Calculated properties

Cu2HoGdO2S2 (#99) by r2SCAN -> hole mass (in the ab plane) 0.89 m_e, hole mass (along c) 3.8 m_e
Al2ZnTe3Se (#1) by r²SCAN+rVV10 -> hole mass (at 10° from [110]) 0.30 m_e, hole mass (at 18° from the normal to the ab plane) 0.87 m_e, hole mass (at 15° from [1−10]) 4.5 m_e
W4Ta3La7O30 (#2) by r2SCAN -> hole mass (at 11° from [110]) 3.8 m_e, hole mass (at 13° from [1−10]) 10 m_e, hole mass (at 6° from the normal to the ab plane) 20 m_e
Ra2CuPoO6 (I4/mmm) by r2SCAN -> hole mass (in the ab plane) 2.1 m_e, hole mass (along c) 0.77 m_e
KSbTeSe (#156) by r²SCAN+rVV10 -> hole mass (in the ab plane) 0.65 m_e, hole mass (along c) 2.4 m_e
Pr5Si2O8(SeO3)3F (P-1) by r2SCAN -> hole mass (at 10° from [01−1]) 2.8 m_e, hole mass (at 8° from a) 9.6 m_e
Co2Fe3Sb(PO4)6 (P1) by r²SCAN+U -> hole mass (at 14° from c) 6.7 m_e, hole mass (at 21° from b) 11 m_e, hole mass (at 12° from the normal to the bc plane) 23 m_e
VCr2S4 (#12) by r2SCAN -> hole mass (at 7° from the normal to the bc plane) 1.1 m_e, hole mass (along b) 1.1 m_e, hole mass (at 7° from c) 1.6 m_e
MgNa3K3Br8 (#166) by r²SCAN+rVV10 -> hole mass (in the ab plane) 3.1 m_e, hole mass (along c) 7.2 m_e
NbRbSBr4 (#5) by r²SCAN+rVV10 -> hole mass (along b) 1.4 m_e, hole mass (at 2° from [10−1]) 3.3 m_e, hole mass (at 23° from the normal to the ab plane) 7.4 m_e
lithium cobalt phosphate (#62) by r²SCAN+U -> hole mass (along b) 2.1 m_e, hole mass (along c) 4.1 m_e, hole mass (along a) 14 m_e
CrCu2S4 (#111) by r²SCAN+rVV10 -> hole mass (in the ab plane) 0.55 m_e, hole mass (along c) 37 m_e
TaNb(PO4)3 (R3c) by r2SCAN -> hole mass (in the ab plane) 5.6 m_e, hole mass (along c) 3.3 m_e
TlCaSBr (R3m) by r²SCAN+rVV10 -> hole mass (in the ab plane) 1.2 m_e, hole mass (along c) 0.33 m_e
C3H3CsN2O3S (P21/c) by r²SCAN+rVV10 -> hole mass (along b) 35 m_e
TmNaP2O7 (#5) by r2SCAN -> hole mass (at 22° from [101]) 3.0 m_e, hole mass (along b) 3.3 m_e, hole mass (along [10−1]) 9.2 m_e